Calculations on Ag(001) on SrMoO4(001) (scheelite structure) with r²SCAN+rVV10 (remark: this method failed a lab check: a work of adhesion's change between two substrates) yield a work of separation of 0.52 J m-2, an interfacial work of adhesion (bounded above by 2γ of the metal) of 0.52 J m-2 and a contact angle θ of 127 deg.
With r²SCAN+rVV10, we obtain for I4/m Hf5Te4(110) on Fm-3m La(100) a work of separation of 1.56 J m-2, a smallest cross-interface atomic separation of 3.21 Å and a work function difference (Hf₅Te₄ minus La) of 0.65 eV.